Within DFT (r2SCAN), Ga on Ge's site next to a vacancy of Ge in diamond-cubic Ge [Fd-3m] is found to have a binding energy for (Ga_Ge-v_Ge)^{-1} formed from Ga_Ge^{-1} + v_Ge^{0} (positive if bound) of 0.34 eV, a binding energy for (Ga_Ge-v_Ge)^{-2} formed from Ga_Ge^{-1} + v_Ge^{-1} (positive if bound) of 0.19 eV and a binding energy for (Ga_Ge-v_Ge)^{-3} formed from Ga_Ge^{-1} + v_Ge^{-2} (positive if bound) of -0.02 eV.
Within DFT (r2SCAN), rhombohedral LaNiO3 is found to have a saturation magnetisation μ_0M_s of 0.21 T and a spin polarization P at the Fermi energy of 100 %.
Within r²SCAN with HSE06 band edges, interstitial As in cristobalite-type BAsO4 [I-4] is found to have an unpaired-spin count for q = +5 of 0.00, an unpaired-spin count for q = +3 of 0.00, an unpaired-spin count for q = +1 of 0.00, an unpaired-spin count for q = 0 of 1 and an unpaired-spin count for q = -1 of 0.00.
Within DFT (r2SCAN), a statistically disordered mixed crystal of Zn0.25Mg0.75Al2O4 [Fd-3m] is found to have a mean nearest-neighbor Zn–O bond distance of 1.95 Å and a mean nearest-neighbor Mg–O bond distance of 1.94 Å.
The complex formed by Zn on the Al site and Cl on the O site in α-aluminum oxide was studied in PBE0, where its binding energy for (Cl_O-Zn_Al)^{+2} formed from Cl_O^{+1} + Zn_Al^{+1} (positive if bound) equals 0.80 eV, its binding energy for (Cl_O-Zn_Al)^{+1} formed from Cl_O^{+1} + Zn_Al^{0} (positive if bound) equals 0.81 eV and its binding energy for (Cl_O-Zn_Al)^{0} formed from Cl_O^{+1} + Zn_Al^{-1} (positive if bound) equals 1.02 eV.
Nb2CAs MAX phase [P63/mmc] was studied in DFT (r2SCAN), where its E_form equals -0.75 eV/atom.
A statistically disordered mixed crystal of W0.238Mo0.762Si2 [I4/mmm] was studied in DFT (r2SCAN), where its alloy formation energy relative to the end members equals -0.6 meV per atom, its interaction parameter Ω equals -0.011 eV per shared site, its density equals 7.16 g/cm³ and its relative volume of mixing ΔV_mix/V_Vegard equals 0.0 %.
A missing Sr atom in rock-salt strontium oxide [Fm-3m] was studied in r²SCAN with HSE06 band edges, where its double acceptor level (-1/-2) above E_v equals 1.35 eV and its double acceptor level (-1/-2) below E_c equals 3.45 eV.